compound; space group; case; functional; remark; result
YCl; -; sheet, +1.2% biaxial strain in its plane; PBEsol+SOC; -; density of states within about 0.2 eV of the Fermi energy 1.685 states/eV per atom
tetragonal TiNbSr₂O₆; P4/mmm, #123; at 3 GPa; DFT (PBEsol); -; density of states within about 0.2 eV of the Fermi energy 0.203 states/eV per atom
HfZrCN; R3m; -2.4% biaxial strain in the (0001) plane, other dimensions held; DFT (PBE); -; "density of states within about 0.2 eV of the Fermi energy 0.231 states/eV per atom; ⟨v_F⟩ 8.798 10⁵ m/s"
rhombohedral FeMgO₂; R-3m, #166; -; DFT (PBE); -; "density of states within about 0.2 eV of the Fermi energy 0.448 states/eV per atom; ⟨v_F⟩ 1.932 10⁵ m/s; spin polarization P close to the Fermi level -100 %; largest atomic spin magnetic moment 3.560 μ_B"
rhombohedral ordered Hf₀.₈Zr₀.₂N; R-3m, #166; at 6 GPa; SCAN; -; density of states within about 0.2 eV of the Fermi energy 0.286 states/eV per atom
rhombohedral Pt₃SSe₅; R3, #146; -; DFT-LDA; doubtful; density of states within about 0.2 eV of the Fermi energy 0.228 states/eV per atom
tetragonal ZnPtZr₂; P4mm, #99; -; DFT (PBE); -; "density of states within about 0.2 eV of the Fermi energy 0.625 states/eV per atom; ⟨v_F⟩ 4.064 10⁵ m/s"
Mg2CdFeO4; P4/mmm; at 2.5 GPa; DFT (PBE); -; "density of states within about 0.2 eV of the Fermi energy 0.377 states/eV per atom; spin polarization P close to the Fermi level -70.29 %; largest atomic spin magnetic moment 2.622 μ_B"
rhombohedral SnCdSb₂; R3m, #160; -; DFT (PBEsol); -; "density of states within about 0.2 eV of the Fermi energy 0.217 states/eV per atom; ⟨v_F⟩ 4.751 10⁵ m/s"
BaSrNb2O6; Fm-3m; +1.5% biaxial strain in the (001) plane, other dimensions held; DFT-LDA; -; "density of states within about 0.2 eV of the Fermi energy 0.248 states/eV per atom; strain energy 8.684 meV atom⁻¹; average in-plane normal stress (+ tensile, − compressive) 6.817 GPa"
orthorhombic Al₂Ba₃Si₂; Immm, #71; +1% biaxial strain in the (001) plane; r2SCAN meta-GGA; -; "density of states within about 0.2 eV of the Fermi energy 0.381 states/eV per atom; strain energy 1.371 meV atom⁻¹; average in-plane normal stress (+ tensile, − compressive) 0.784 GPa"
tetragonal VPbGe₂; P4/mmm, #123; -; r2SCAN meta-GGA; -; "density of states within about 0.2 eV of the Fermi energy 0.458 states/eV per atom; ⟨v_F⟩ 5.044 10⁵ m/s; spin polarization P close to the Fermi level 16.56 %; largest atomic spin magnetic moment 1.827 μ_B"